DFT results

When an O atom (bonded to 1 Ga and 2 Zn; 1.96 Å from the defect) at interstitial H (charge +1; as a hydroxyl; nearest metals Zn at 2.5 Å, Ga at 2.5 Å, Zn at 2.5 Å, Ga at 2.7 Å and Zn at 3.0 Å) in amorphous InGaZnO4 of low density (5.53 g/cm³) is calculated with r2SCAN (remark: not checked against measurements; a learned potential made the glass; without the cell's charged background, about 0.2 eV higher per unit of positive charge; with the core hole its sign may differ), the initial-state O 1s binding energy relative to the average for oxygen in the defect-free film is 0.41 eV and the initial-state contribution to the O 1s binding energy shift, referenced to the same atom with no defect present is 0.51 eV.